r2SCAN meta-GGA gives an In atom (neighbours O at 2.15, 2.18, 2.19, 2.28, 2.29 and 2.34 Å; nearest metal Ga at 3.28 Å; 4.48 Å from the defect) at an O vacancy holding two H (charge +1; as one H on metal and a hydroxyl; the missing O was bonded to 1 In and 2 Ga; nearest metals Ga at 2.0 Å, Ga at 2.2 Å, In at 2.3 Å, Zn at 2.9 Å and Zn at 3.0 Å) in amorphous form of InGaZnO4 (remark: a learned potential made the glass; it may ionize in a larger cell; this form is never the stable one in HSE06) a local s spin magnetization inside the PAW sphere of 0.005 electrons, an on-site p spin magnetisation within the PAW radius of 0.000 electrons and a d component of the site-projected spin magnetisation (PAW sphere) of 0.000 electrons.
PW6B95-D3(BJ)//ωB97X-D3(BJ) gives the gas-phase reaction WF6 + Si(O)(OSiH3)2 → W(OSiF(OSiH3)2)F5 (second reactant: a molecular model of a silanone, which is an Si=O; surface modeled: silica) (remark: not checked against measurements) a ΔH_rxn at 298 K of -349.9 kJ/mol.
ωB97M-V//ωB97X-D3(BJ) predicts that the gas-phase dissociation TeO(OH)2⁻ → TeO(OH) + OH⁻ (remark: not checked against measurements) has a dissociation energy D_0 of 2.62 eV.
PBE0-D3(BJ)//ωB97X-D3(BJ) gives the gas-phase dissociation GeMe3(CH2Ph) → GeMe3 + CH2Ph (remark: not checked against measurements) an energy required to break the bond at T = 0 K of 2.87 eV.